Simulation summary

Q: What does vdW-DF-C09 give for an InAgSe₂(11-20) slab (R3m, #160) (film thickness 4.3 Å)?
A: The ionization energy is 5.8 eV.

Task: estimate the LDA result for C substituting for Ga in chalcopyrite CuGaS2 (I-42d) (25% C).
Answer: calculated gap between filled and empty levels 0.000 eV

Task: estimate the PET-OMAD-S (machine-learned potential) result for Al₂WV₃C₂ (P3m1, #156).
Answer: volume 12 Å³ per atom

Task: estimate the r²SCAN result for a neutral Co vacancy in MnCoAl2 (Fm-3m) (32-atom cell).
Answer: mean outward shift of the defect site's first shell of neighbours -0.004 Å and largest shift of a host atom 0.033 Å

Task: estimate the r²SCAN result for Pb substituting for As in a sheet of AsP3 (1 in 12).
Answer: net spin moment of the cell 1 μB and largest spin moment on one atom 0.155 μB

Q: What does WC give for Zn₆La₂SiGe (Amm2, #38)?
A: The volume is 18 Å³ per atom.

Q: What does GGA-PBEsol give for the neutral Al vacancy in AlPdPt₆ (P4/mmm, #123) (32-atom supercell, elemental reference states) (remark: doubtful)?
A: The formation energy is 3.7 eV.

Q: What does r2SCAN+rVV10 give for the neutral S vacancy (site 3 of 6) in a sheet of Hf₂S₃Se (36-atom supercell, elemental reference states) (remark: doubtful: it includes the strain energy of another functional's geometry)?
A: The formation energy is 4.3 eV.

Task: estimate the HSE result for a Zn₃PtCa(110) slab (Cmcm, #63) (film thickness 15.4 Å) (remark: doubtful: it includes the strain energy of another functional's geometry).
Answer: surface energy 1.0 J/m²

Task: estimate the PET-OMat-S (machine-learned potential) result for the (001) surface of Pd3Ag2Sn (P2/m) (6.9 Å film).
Answer: surface energy 0.9 J/m²

Q: What does HSE give for a GaEu(001) slab (C2/m, #12) (film thickness 10.5 Å)?
A: The calculated band gap is 0.0 eV.

Q: What does GGA-PBEsol give for NpOS (P4/nmm, #129) (remark: doubtful)?
A: The density of states within about 0.2 eV of the Fermi level is 2.115 states/eV per atom and the spin polarisation near the Fermi level is 99.93 %.

Q: What does HSE give for a Pb substitutional on Al (site 1 of 2) in Al₄Ag (I4/m, #87) (on 1 of 32 sublattice sites)?
A: The density of states within about 0.4 eV of the Fermi level is 0.318 states/eV per atom.

Task: estimate the r²SCAN result for the (110) surface of Tl2Cu2GeTe4 (Fmm2) (16.5 Å film).
Answer: surface energy 0.2 J/m²

Q: What does LDA give for Ti3WZn2 (P4/mmm)?
A: The density of states within about 0.4 eV of the Fermi level is 0.910 states/eV per atom.

Q: What does optB86b-vdW give for PtSnO₄ (C2/m, #12)?
A: The calculated band gap is 2.1 eV.